Computed values

formula & case & functional & remark & result \\
\hline
amorphous SiO2 surface with 4.1 OH groups per square nanometer & reaction O-H* + O-Sn(OH)3* → (O)2Sn(OH)2* + H2O (condensation; following O-H* + SnCl4 → O-SnCl3* + HCl and then O-SnCl3* + H2O → O-SnCl2(OH)* + HCl and then O-SnCl2(OH)* + H2O → O-SnCl(OH)2* + HCl and then O-SnCl(OH)2* + H2O → O-Sn(OH)3* + HCl; the grafted Sn is bonded to one O and one OH of the surface), slab area 1.45 nm² per cell & r2SCAN+rVV10 & one patch of a glass that a learned potential made & d(Sn–O) of the new bond in the product 1.95 angstrom \\
hydroxylated rutile SnO2(110) with 4.7 terminal and 4.7 bridging OH groups per nm² & reaction O-H* + SnCl2 → O-SnCl* + HCl (first ligand exchange), periodic surface cell, 1.29 nm² & r2SCAN+rVV10 & sensitive to the slab's thickness & d(Sn-O) of the new bond, product 2.01 angstrom \\